- transition state of the gas-phase oxidative addition Rh(EtCp) + HF → RhH(EtCp)F, via the spin-triplet route: ωB97X-D3(BJ) d(F–H) of the breaking bond 1.40 Å, Mayer bond order for the F-H bond being cleaved 0.28, length of the developing rhodium–fluorine bond 2.09 Å, Mayer bond order (MBO) of the Rh–F bond being formed 0.44, length of the developing rhodium–hydrogen bond 1.56 Å, Mayer bond order (MBO) of the Rh–H bond being formed 0.64